DFT results

At the r2SCAN+U+rVV10 level, molybdenum pentafluoride (MoF5) [Pbcm, No. 57] shows a magnetization M of 0.0 μB per atom.